Computed values

* bare Cu(111) versus amorphous SiO2 with 4.1 OH per nm², initial uptake of tris(tert-butoxy)(hydroxy)silane with no inhibitor, precursor at 10 Pa: transition-state theory on rev-vdW-DF2//r2SCAN+rVV10 (no better than guessing on published processes) (remark: this method missed its lab check on sticking probabilities; first steps on ideal surfaces, not a film's selectivity; one patch of a glass that a learned potential made; the limits are for a further step that takes 1 s or no time; the slab has a lower form; this approach missed its lab check on selectivity) lower limit of log10 of the uptake-rate ratio Cu(111)/SiO2 at 150 °C -4.5, lower limit of log10 of the uptake-rate ratio Cu(111)/SiO2 at 250 °C 0.8, lower limit of log10 of the uptake-rate ratio Cu(111)/SiO2 at 350 °C 0.9, upper bound for the uptake rate on Cu(111) relative to that on SiO2, as log10, at 150 °C 1.0, upper bound for the uptake rate on Cu(111) relative to that on SiO2, as log10, at 250 °C 3.1, upper bound for the uptake rate on Cu(111) relative to that on SiO2, as log10, at 350 °C 2.9